Computed values

We ran DFT (r2SCAN) on Co3Si in Fm-3m, cubic and found that its bulk modulus B0 is 226 GPa.
We ran DFT (r2SCAN) on YHg2 in P6/mmm, hexagonal and found that its bulk modulus B0 is 74 GPa.
We ran DFT (r2SCAN) on La5Bi2O12 in C2/m, monoclinic and found that its bulk modulus B0 is 121 GPa.
When Ag2Ga2Te3Se in C2 is calculated with r²SCAN+rVV10, the bulk modulus B0 is 52 GPa.
We ran DFT (r2SCAN) on Cu3SbSe4 in Pmn2_1, orthorhombic and found that its bulk modulus B0 is 65 GPa.
We ran DFT (r2SCAN) on VPN3 in Amm2, orthorhombic and found that its bulk modulus B0 is 201 GPa.
When PtAlGe in F-43m, cubic is calculated with DFT (r2SCAN), the bulk modulus B0 is 139 GPa.
When Cs3BiSe3 in P2_13, cubic is calculated with r²SCAN+rVV10, the bulk modulus B0 is 12 GPa.
We ran DFT (r2SCAN) on distrontium cuprate in Immm, orthorhombic and found that its bulk modulus B0 is 108 GPa.
We ran r²SCAN+rVV10 on Ag2HgGeTeS3 in Cm, monoclinic and found that its bulk modulus B0 is 49 GPa.
When LaMg2Zn2Ga2 in R-3m is calculated with DFT (r2SCAN), the bulk modulus B0 is 62 GPa.
When Ca2Pt3ZnAl4 in P-4m2, tetragonal is calculated with DFT (r2SCAN), the bulk modulus B0 is 102 GPa.
We ran DFT (r2SCAN) on AlTi4N3 in P6_3/mmc, hexagonal and found that its bulk modulus B0 is 213 GPa. When it is measured, the bulk modulus is 185 GPa (sound velocities).
When Fe6Ge2B in P-62m, hexagonal is calculated with DFT (r2SCAN), the bulk modulus B0 is 181 GPa.
When Ti2CoAs in P21/m is calculated with DFT (r2SCAN), the bulk modulus B0 is 147 GPa.
We ran r²SCAN+rVV10 on NaClO4·2H2O in P-1 and found that its bulk modulus B0 is 19 GPa.
When C12H24MnN10O10 in P-1, triclinic is calculated with r²SCAN+rVV10, the bulk modulus B0 is 20 GPa.
We ran r²SCAN+rVV10 on La8P3Te4Se in R-3m, rhombohedral and found that its bulk modulus B0 is 68 GPa.
When Tm5Ir3 in P6_3/mcm, hexagonal is calculated with DFT (r2SCAN), the bulk modulus B0 is 100 GPa.
When YAuBi2 in P4/nmm, tetragonal is calculated with r²SCAN+rVV10, the bulk modulus B0 is 73 GPa.
When CrThSe3 in Pnma, orthorhombic is calculated with DFT (r2SCAN), the bulk modulus B0 is 69 GPa.
When TlAgS in Pnma, orthorhombic is calculated with DFT (r2SCAN), the bulk modulus B0 is 34 GPa.
We ran DFT (r2SCAN) on La9Y2Sc in P4/mmm, tetragonal and found that its bulk modulus B0 is 26 GPa.
When Y4Pt3Ga in Pmm2 is calculated with DFT (r2SCAN), the bulk modulus B0 is 99 GPa.
When BaCoAgP in P4/nmm, tetragonal is calculated with DFT (r2SCAN), the bulk modulus B0 is 57 GPa.
When BiSbO3 in Pnnm, orthorhombic is calculated with r²SCAN+rVV10, the bulk modulus B0 is 36 GPa.
When Sc6MnSb2 in P-62m is calculated with DFT (r2SCAN), the bulk modulus B0 is 68 GPa.
We ran r²SCAN+rVV10 on Ag2AsPSe4 in P1, triclinic and found that its bulk modulus B0 is 22 GPa.
We ran DFT (r2SCAN) on Sc2Hf2BiSb in I4mm, tetragonal and found that its bulk modulus B0 is 89 GPa.
When WIr2Pt in Ama2, orthorhombic is calculated with DFT (r2SCAN), the bulk modulus B0 is 352 GPa.
When fluorite-type thulium dihydride is calculated with DFT (r2SCAN), the bulk modulus B0 is 95 GPa.
When KCuHfS3 in Cmcm is calculated with DFT (r2SCAN), the bulk modulus B0 is 45 GPa.